Crystal & Symmetry & Case & Theory & Result & experiment \\
\hline
titanium vanadium molybdenum carbide Ti$_2$VMoC$_4$ & P2/m & - & DFT-PBEsol & lowest optical phonon at the zone centre (negative if imaginary) 176.5 cm⁻¹; electron-phonon coupling constant λ 0.581; electrons' mean free path at 300 K 4.090 nm & - \\
Ge1 O4 Zn2 & I$\bar{4}$2m & in the Zn$_2$SiO$_4$ lattice & hybrid DFT (HSE06) & calculated band gap 4.11 eV & unstrained Ge1 O4 Zn2 (R-3): band gap = 4.9 eV (300 K) \\
CuPt3 & Pmmm & - & DFT (r2SCAN) & calculated band gap 0.00 eV & - \\
magnesium zirconium gold germanide Mg$_2$ZrAu$_4$Ge & P4/mmm & - & DFT-PBEsol & bulk modulus 105 GPa & - \\